monoclinic MnNi2 [#12]; PET-OMat-S (machine-learned potential); average volume per atom: 10.7 Å³ per atom